Compound & System & Functional & Remark & Lowest segregation energy, referenced to a substitutional site in bulk WSi2 (negative values favour segregation) [eV] \\
\hline
Al substituting for Si at the (211) twin boundary in C11b WSi2 & one solute atom per 0.85 nm² & r2SCAN meta-GGA & not checked against measurements & -0.64 \\